Computed values

crystal; space group; case; method; remark; result; experiment
tetragonal Br5Cs2FRe(100); I4mm; slab thickness = 14.9 Å; hybrid DFT (HSE06); not the ground state; valence band maximum below the vacuum level 6.59 eV; -
tetragonal CaLa2NSb; P4/mmm; neutral vacancy on the N sublattice, 40-atom supercell, referenced to the pure elements; DFT-PBEsol; -; E_form 3.64 eV; -
tetragonal AgC2Na; P4/mmm; -; DFT-PBEsol; -; "lowest ω_opt(Γ) (< 0 if imaginary) 92.13 1/cm; mean electronic dielectric constant ε_∞ 4.227; directionally averaged long-wavelength refractive index 2.056"; -
orthorhombic AuLa5Ru2; Fmmm; Co atom occupying a Ru lattice site, substitution level 1/8; r2SCAN+rVV10; -; DOS within ~0.4 eV of E_F 0.899 states/eV per atom; -
trigonal ordered Zr0.5Ti1.5C; P-3m1; N atom occupying a C lattice site (next to 6 Ti), substitution level 1/12; DFT (r2SCAN); -; "unit cell dimension a 6.230 angstrom; length of lattice vector c 5.084 angstrom; average nearest-neighbor distance at the 6-coordinate dopant site 2.115 angstrom; ΔV/V (per-atom volumes) -0.640 %"; -
Mg3CuAl3Ge2; P-62m; (10-10) surface, 17.4 Å film; DFT (LDA); -; DOS within ~0.2 eV of E_F 0.257 states/eV per atom; -
monoclinic HKSn(010); P21/m; slab thickness = 13.7 Å; HLE16; -; electron affinity 2.80 eV; -
triclinic In2Pt2Sr; P-1; Pb atom occupying an In lattice site (4-fold site), substitution level 1/12; MACE-MPA-0 (machine-learned potential); -; energy of substitution 0.49 eV; -
orthorhombic Sn2SrTe3(100); Immm; slab thickness = 9.1 Å; r2SCAN+SOC; -; valence band maximum below the vacuum level 4.21 eV; -
tetragonal KNbO3; P4mm; Ge atom occupying a Nb lattice site, substitution level 1/8; optB88-vdW; doubtful: it includes the strain energy of another functional's geometry; energy of substitution 6.58 eV; -
KTaO3; Pm-3m; -; hybrid DFT (HSE06); -; "calculated largest E_g near the Fermi energy 3.456 eV; calculated occupied-unoccupied gap 3.456 eV"; band gap = 3.65 eV (cubic perovskite, 77 K, second of two analyses of same data, Faraday effect)
tetragonal ordered Zr0.5Ti1.5Ge; I4mm; neutral N at an interstitial site, 30-atom host supercell; WC; -; DOS within ~0.4 eV of E_F 0.888 states/eV per atom; -